DFT results

| Crystal | Space group | System | Functional | Result |
|---|---|---|---|---|
| rutile germanium dioxide | P4_2/mnm, No. 136 | Ga_{Ge}-H_{i} associate | HSE | net magnetic moment of the defect with charge 0 0 μB |
| Hf0.619Cr0.381Se2 | P-3m1 | random alloy | r2SCAN+rVV10 | mixing energy 29.5 meV per atom; ΔH_mix/[x(1 − x)] 0.375 eV per shared site; net spin magnetization 0.32 μB per atom; D_calc 6.84 g cm⁻³; excess volume relative to Vegard's law 0.4 % |